First-principles data

formula & space group & method & calculated band gap [eV] \\
\hline
triclinic CsCrSe₃ & P-1, #2 & HSE06 & 0.80 \\